In2Si2O7 in C2/m, +1% uniaxial strain along [001] / r2SCAN / minimum optical phonon frequency ω_min at the Γ point (imaginary modes negative) 110.5 1/cm
Cu2HgSiS4 in Pc, No. 7 / PBEsol / minimum optical phonon frequency ω_min at the Γ point (imaginary modes negative) 37.85 1/cm